First-principles data

HfTi₃Se₅O₃ [Pmm2]
functional: DFT-PBEsol
d_max from Hf to its first coordination shell: 2.027 Å

HfZrSe4 [C2/m], +1% biaxial strain in the (100) plane
functional: PBE+D3(BJ)
d_max from Hf to its first coordination shell: 2.678 Å
strain perpendicular to the (100) plane: -0.394 %

HfVSiGe [Pmm2], (001) plane strained biaxially by +3.6%
functional: DFT-PBEsol
d_max from Hf to its first coordination shell: 3.068 Å
strain perpendicular to the (001) plane: -3.482 %

HfTi₃N₄ [Cmmm]
functional: DFT-PBEsol
d_max from Hf to its first coordination shell: 2.180 Å